DFT results

Sr₂NiIrGe₂ (Ibam, No. 72) by r2SCAN+rVV10 → shear modulus μ 26.8 GPa, Young's modulus (Y) 63.5 GPa, ν 0.19, ρ_calc 6.54 g cm⁻³, B 24.7 GPa, Ranganathan–Ostoja-Starzewski anisotropy index 3.1
LiY₆Al₅ (Cmmm, No. 65) by DFT (r2SCAN) → imaginary part of the interband dielectric function at 0.5 eV 27, imaginary part of the interband dielectric function at 0.75 eV 12, imaginary part of the interband dielectric function at 1 eV 14, imaginary part of the interband dielectric function at 1.25 eV 22, imaginary part of the interband dielectric function at 1.5 eV 32, imaginary part of the interband dielectric function at 2 eV 27
La₂YAg₆ (P6/mmm, No. 191) by DFT (r2SCAN) → ρλ along the worst axis 17.3 ×10⁻¹⁶ Ω m²
Lu₃SCl₇ (P3m1, No. 156) by r2SCAN+rVV10 → hole effective mass along the c axis 3.2 m₀
Sc4Ir5Al (P4/mmm) by DFT (r2SCAN) → Fermi-level DOS including spin-orbit effects 0.16 per eV per atom, cohesive energy Ec including the spin-orbit interaction 6.23 eV/atom
KMgBO₃ (P2₁3, No. 198) by r2SCAN + spin-orbit coupling → valence-band spin splitting 5 meV, conduction-band spin splitting 0.00 meV
NdHO (P4/nmm) by DFT (r2SCAN) → electron band mass 0.53 m₀
C₂₅H₃₁O₂Rh (P1, No. 1) by r2SCAN+rVV10 shifted to the HSE06 gap → direct absorption onset at α = 1 μm⁻¹ 4.02 eV, theoretical absorption onset relative to the band gap 0.53 eV, direct absorption onset at α = 10 μm⁻¹ 4.05 eV, linear absorption coefficient (direct transitions, 589 nm) 0.00 per μm, ideal solar cell efficiency for a 0.5 μm thick absorber with direct absorption only 0.2 %
RuPd₂Pt (P4mm, No. 99) by DFT (r2SCAN) → net magnetization 0.00 μ_B/atom
CsPo₂O₆ (Fd3̄m, No. 227) by hybrid DFT (HSE06) → theoretical Eg (with SOC) 0.00 eV
Y₃MnAu₅ (R3̄, No. 148) by DFT (r2SCAN) → PDOS(EF) of yttrium 4d orbitals per eV per atom of Y 0.84, PDOS(EF) of manganese 3d orbitals per eV per atom of Mn 0.32, PDOS(EF) of gold 5d orbitals per eV per atom of Au 0.057
Pd₂AgAu₉ (P4/mmm, No. 123) by DFT (r2SCAN) → volume-specific absorption cross-section σ_abs/V of a small sphere in H₂O (400–700 nm) 24 μm²/μm³, volume-specific absorption cross-section σ_abs/V of a small sphere in H₂O (700–1350 nm) 4.6 μm²/μm³
ScMg₂In (P4/mmm, No. 123) by DFT (r2SCAN) → imaginary part of the interband dielectric function at 3 eV 14, imaginary part of the interband dielectric function at 5 eV 6.1
Ce₂YbPdPt₂Sn₃ (Amm2, No. 38) by DFT (r2SCAN) → number of electrons in occupied 4f states per Yb atom 13.7, band center ε_4f − EF of occupied Yb states -0.53 eV, number of electrons in occupied 4d states per Pd atom 9.2, band center ε_4d − EF of occupied Pd states -3.68 eV, number of electrons in occupied 5d states per Pt atom 9.0, band center ε_5d − EF of occupied Pt states -3.52 eV
ScCr₂B₆ (Immm, No. 71) by DFT (r2SCAN) → average net Bader charge per Sc atom 1.65 e, average net Bader charge per Cr atom 0.93 e, average net Bader charge per B atom -0.59 e
lead sesquioxide (Cmcm, No. 63) by r2SCAN+rVV10 → theoretical Eg^dir 1.40 eV, theoretical Eg (with SOC) 1.25 eV
Mn5CrO8 (C2/m) by r2SCAN+U → electron DOS effective mass 2.4 m₀, effective density of states in the conduction band at 300 K 9.1e+19 per cm³, separation between the lowest conduction band and the next one of the same spin 0.03 eV, hole effective mass mh* 5.9 m₀, hole density-of-states effective mass 5.0 m₀, hole effective density of states (Nv) at 300 K 2.8e+20 per cm³
Pt3Bi4 (C2/m) by DFT (r2SCAN) → Re(ε) at 633 nm -13, ε″(633 nm) 22
C₃H₅N₉ (P1̄, No. 2) by r2SCAN+rVV10 → average atomic basin volume of carbon from Bader analysis 6.1 Å³, average atomic basin volume of hydrogen from Bader analysis 3.8 Å³, average atomic basin volume of nitrogen from Bader analysis 13.5 Å³
Sc₂Co₃Pt (P6₃/mmc, No. 194) by DFT (r2SCAN) → spectral width of the indefinite-permittivity range 0.00 eV, average imaginary part of the interband relative permittivity (800–2500 nm) 45
Cs₂RbYF₆ (Fm3̄m, No. 225) by DFT (r2SCAN) → electron DOS effective mass 0.48 m₀, effective density of states in the conduction band at 300 K 8.4e+18 per cm³, energy separation to the next conduction band 1.19 eV, hole effective mass mh* 3.8 m₀, hole density-of-states effective mass 37 m₀, hole effective density of states (Nv) at 300 K 5.6e+21 per cm³
NiPtCrO6 (P-31c) by r2SCAN+U → theoretical band gap of the insulating spin channel 2.72 eV
Y₆FeSi₂S₁₄ (P3, No. 143) by hybrid DFT (HSE06) → theoretical Eg^dir 2.82 eV
V₂Mn (I4/mmm, No. 139) by DFT (r2SCAN) → Drude plasma frequency 5.01 eV, root mean square (RMS) electron velocity on the Fermi surface 4.95 ×10⁵ m/s, ρ0 × λ 10.1 ×10⁻¹⁶ Ω m², minimum plasma frequency 3.91 eV, largest principal value of ωp 5.48 eV, ρ × λ (best axis) 8.36 ×10⁻¹⁶ Ω m²
CsMoBr6 (C2/c) by r2SCAN+U+rVV10 shifted to the HSE06 gap → refractive index n at 14° from [100] (λ = 589 nm) 1.20, real part of the refractive index for E ∥ b at 589 nm 1.40, refractive index at 589 nm at 25° to the c axis 2.10
Ca₂Rh₃As (R3̄m, No. 166) by DFT (r2SCAN) → average atomic basin volume of calcium from Bader analysis 12.7 Å³, average atomic basin volume of rhodium from Bader analysis 20.4 Å³, average atomic basin volume of arsenic from Bader analysis 18.6 Å³
Ca₂NiSn₃ (Fmmm, No. 69) by DFT (r2SCAN) → volume-specific absorption cross-section σ_abs/V of a small sphere in H₂O (400–700 nm) 16 μm²/μm³, volume-specific absorption cross-section σ_abs/V of a small sphere in H₂O (700–1350 nm) 7.5 μm²/μm³
MgHgO2 (R-3m) by DFT (r2SCAN) → bulk modulus B0 107 GPa
Ca₃Pt₂Bi₃ (Cmcm, No. 63) by r2SCAN+rVV10 → CIELAB lightness 72, CIELAB red-green coordinate a* 2, CIELAB b* -1, C* value in CIELAB color space 2
Mn2RuRh (P4/mmm) by DFT (r2SCAN) → imaginary part of the interband dielectric function at 0.5 eV 99, imaginary part of the interband dielectric function at 0.75 eV 81, imaginary part of the interband dielectric function at 1 eV 44, imaginary part of the interband dielectric function at 1.25 eV 40, imaginary part of the interband dielectric function at 1.5 eV 34, imaginary part of the interband dielectric function at 2 eV 21
Na₂Tl₇ (P3̄1m, No. 162) by DFT (r2SCAN) → average net Bader charge per Na atom 0.77 e, average net Bader charge per Tl atom -0.22 e
Nd₂Ni₇P₄ (Pmn2₁, No. 31) by DFT (r2SCAN) → average atomic basin volume of neodymium from Bader analysis 17.4 Å³, average atomic basin volume of nickel from Bader analysis 11.7 Å³, average atomic basin volume of phosphorus from Bader analysis 15.6 Å³